Simulation summary

Calculations on tetragonal Ti₂Ru₃RhAl₂ (I4̄m2) with HSE yield a formation energy of -1.11 eV atom⁻¹.

Calculations on Y2SiS (R-3m) with r2SCAN+SOC yield a formation energy of -1.61 eV atom⁻¹.

With LDA, we obtain for tetragonal ordered Hf₀.₅Zr₀.₅Ge (P4/mmm) a formation energy of -0.75 eV atom⁻¹.

With PET-OMAD-S (machine-learned potential), we obtain for cubic Li₄Al₄SiGe₃ (P4̄3m) a formation energy of -0.27 eV atom⁻¹.

With r2SCAN+rVV10, we obtain for tetragonal Au₅InP (P4/mmm) a formation energy of 0.05 eV atom⁻¹.

With HSE, we obtain for ZnGa2SnAs4 (I-42m) a formation energy of -0.36 eV atom⁻¹.

With SCAN+rVV10, we obtain for trigonal SnZr₃STe₇ (P3m1) a formation energy of -0.83 eV atom⁻¹.

Calculations on BaPdO3 (C2/m) with r²SCAN yield a formation energy of -1.65 eV atom⁻¹.

With LDA, we obtain for monoclinic BaYAuTe₃ (P2₁/m) (remark: doubtful: it includes the strain energy of another functional's geometry) a formation energy of -1.25 eV atom⁻¹.

Experimentally, ZrS2 (P-3m1) has a formation enthalpy of -135.3 kcal/mol (298 K). With r2SCAN+D3(BJ)-ATM, we obtain for ZrS2 (C2/m) (remark: doubtful: it includes the strain energy of another functional's geometry) a formation energy of -1.83 eV atom⁻¹.

With BEEF-vdW, we obtain for cubic PdRhIn₂ (Fm3̄m) a formation energy of -0.42 eV atom⁻¹.

Calculations on trigonal Al₂B (P3̄m1) with GGA-PBEsol yield a formation energy of 0.00 eV atom⁻¹.

With PET-MAD-S 1.6 (machine-learned potential), we obtain for monoclinic In₃AlN₃Sb (Cm) a formation energy of -0.12 eV atom⁻¹.

Calculations on tetragonal CaNb₂Pt₂ (I4/mmm) with HSE yield a formation energy of -0.43 eV atom⁻¹.

With LDA, we obtain for monoclinic Ag₂CuGaF₆ (C2/m) (remark: doubtful: it includes the strain energy of another functional's geometry) a formation energy of -1.74 eV atom⁻¹.

With HSE, we obtain for hexagonal Y₃CuSi₂Al₃ (P6̄2m) a formation energy of -0.71 eV atom⁻¹.

With HSE, we obtain for Ta2WTi3 (Amm2) (remark: doubtful: it includes the strain energy of another functional's geometry) a formation energy of 0.06 eV atom⁻¹.

Calculations on trigonal Nb₄V₂C₃ (P31m) with SevenNet-l3i5 (machine-learned potential) yield a formation energy of -0.41 eV atom⁻¹.

With RPA@r2SCAN, we obtain for cubic FeRu₃Si₄ (Im3̄m) a formation energy of -0.47 eV atom⁻¹.

Calculations on rhombohedral PtPbF₆ (R3̄) with GGA-PBEsol yield a formation energy of -1.77 eV atom⁻¹.

Calculations on Ti3Co2Cu3 (P-62m) with LDA (remark: doubtful: it includes the strain energy of another functional's geometry) yield a formation energy of -0.24 eV atom⁻¹.

Calculations on trigonal Ti₂C (R3̄m) with r²SCAN yield a formation energy of -0.77 eV atom⁻¹.

Calculations on rhombohedral Ga₂Al₂P₃As (R3m) with AM05 (remark: doubtful: it includes the strain energy of another functional's geometry) yield a formation energy of -0.43 eV atom⁻¹.

Calculations on cubic ordered Si₀.₅Ge₀.₁₂₅Sn₀.₃₇₅ (P4̄3m) with GGA-PBEsol yield a formation energy of 0.13 eV atom⁻¹.